Crystal; Space group; System; Method; Remark; Result
wurtzite GaN; P63mc, no. 186; interstitial W atom (W_i), overall spin moment 1 μB when the defect charge is +3, 2 μB when it is +2, metastable arrangement when it is +2; r2SCAN + one-dimensional multiphonon theory with HSE06 coupling; "from an extrapolated curve; the repulsion is overstated; such values missed their lab check badly, and real capture can be far faster"; direct multiphonon hole capture cross-section at 300 K, charge state +2 6.4e-24 cm²
beta-Si3N4; -; substitutional Pt impurity at the Si site (PtSi), total magnetic moment 0 μB for q = -2 and 1 μB for q = -3; HISS + one-dimensional multiphonon theory with HSE06 coupling; "the spin is unsure; the repulsion is overstated; depends on where the coupling is taken; such values missed their lab check badly, and real capture can be far faster"; electron trapping cross-section at 300 K, direct multiphonon mechanism, trap charge -2 before capture 1.6e-24 cm²
HfO2; Pca21; Ta on Hf's site, net spin 1 μB at charge -4 and 0 μB at charge -5; HISS + one-dimensional multiphonon theory with HSE06 coupling; "an unsure charge correction; the repulsion is overstated; such values missed their lab check badly, and real capture can be far faster"; electron trapping cross-section at 300 K, direct multiphonon mechanism, trap charge -4 before capture 1.1e-22 cm²
4H-SiC; P63mc, no. 186; interstitial B atom (B_i), overall spin moment 0 μB when the defect charge is +1, 1 μB when it is 0, metastable arrangement when it is +1; HSE06 + one-dimensional multiphonon theory; "one charge is never the lowest (negative U); from an extrapolated curve; other routes probably dominate; such values missed their lab check badly, and real capture can be far faster"; "direct multiphonon hole capture cross-section at 300 K, charge state 0 4.2e-22 cm²; direct multiphonon hole capture cross-section at 150 K, charge state 0 1.6e-22 cm²; direct multiphonon hole capture cross-section at 450 K, charge state 0 1.8e-21 cm²; Cp (300 K, direct multiphonon capture, defect charge q = 0 before capture) 3.8e-15 cm³/s; Ea(σp) near 300 K, q = 0 before capture 0.07 eV"